DFT results

InNiF6 (No. 148), under uniaxial strain of +3% in the [0001] direction, other dimensions fixed by N12 → net magnetic moment μ 0.12 Bohr magnetons per atom